First-principles data

hydroxylated hexagonal La₂O₃(0001) with a surface OH concentration of 10.0 × 10¹⁴ cm⁻², O atom (in CH4AlO; bonded to H and Al, and to La of the surface; accepting 2 H bonds from O) of the adsorbed product of the step O-AlMe2* + H2O → O-AlMe(OH)* + CH4 (earlier: AlMe3 monomer binds at O-H and loses Me as CH4), adsorbed at a surface density of 0.83 × 10¹⁴ per cm² by r²SCAN on r²SCAN+rVV10 geometries (remark: one of several forms of this termination; the surface is metastable, as it has a lower form; the product may have lower forms) => Q_Bader of O (ground state) -1.43 e